Within r²SCAN, chalcopyrite AlCuSe₂ (#122) (temperature: 600, carriers: holes, doping: 19) is found to have a hole mobility μh at 600 K along the second-highest-mobility axis (AMSET) of 11 cm²/Vs, a fraction of hole scattering due to polar phonons in the pure crystal at 600 K of 97 %, a polar optical phonon scattering rate of holes in the pure crystal at 600 K of 106.6 per ps, an AMSET-calculated mobility at 600 K for a hole concentration of 10¹⁹ cm⁻³ of 9 cm²/Vs, a p-type conductivity at p = 10¹⁹ cm⁻³ and 600 K (AMSET) of 14 S/cm and a (S²σ)_max for hole doping along the highest-PF axis (AMSET, T = 600 K) of 16.8 μW/(cm K²).